Compound & Space group & Case & Method & Remark & Electron affinity [eV] & observed \\
\hline
Ga$_{2}$Al$_{3}$P$_{2}$As$_{3}$(11$\bar{2}$0) surface & R3m & 7.9 Å thick & DFT (PBE) & - & 4.27 & - \\
Cu$_{4}$TiS$_{4}$(001) surface & I$\bar{4}$2m & 5.2 Å thick & WC & - & 4.33 & - \\
WZ InAs(11$\bar{2}$0) surface & - & 4.4 Å thick & DFT (PBE) & - & 3.50 & InAs (zincblende, F-43m): electron affinity 4.9 eV (298 K) \\
HfSSe & - & sheet & HSE06 hybrid DFT & doubtful & 4.75 & - \\
Ti$_{4}$N$_{4}$Cl$_{3}$Br & Fmm2 & nanosheet, number of layers: 1 & vdW-DF2 & doubtful & 6.14 & - \\
SbBr$_{3}$ & C2/m & nanosheet, 2 layers thick & HSE06 hybrid DFT & - & 4.09 & - \\
PbTe(110) surface & Fm$\bar{3}$m & 9.0 Å thick & HSE06 hybrid DFT & - & 3.66 & PbTe (Fm-3m): electron affinity 4.7 eV \\
InGa2As3 & Imm2 & (010) surface, 18.7 Å film & PBE+D3 & - & 4.12 & - \\
TiSn$_{2}$S$_{6}$ & C2/m & nanosheet, number of layers: 1 & PBE+D3(BJ) & - & 5.79 & - \\
Ba2ZnMoO6 & Fm-3m & (110) surface, 8.7 Å film & DFT (PBE) & - & 3.80 & - \\
KSbS$_{2}$(001) surface & C2/c & 11.9 Å thick & PBE+D3(BJ) & - & 3.41 & - \\
NaYbS$_{2}$(11$\bar{2}$0) surface & R$\bar{3}$m & 7.7 Å thick & DFT (PBEsol) & 4f levels left out & 2.59 & - \\
InAlN$_{2}$ & - & (010)-oriented film, approximately 12 Å thick, indexed in the unit cell of the ordered structure & r2SCAN meta-GGA & - & 3.96 & - \\
CdHgSeTe(11$\bar{2}$0) surface & R3m & 8.9 Å thick & DFT (PBEsol) & - & 4.46 & - \\
Ga$_{4}$AlAs$_{5}$(100) surface & Imm2 & 8.1 Å thick & HSE06@PBE & - & 3.73 & - \\
LiC(010) surface & Immm & 12.1 Å thick & PBEsol+D3 & - & 3.46 & - \\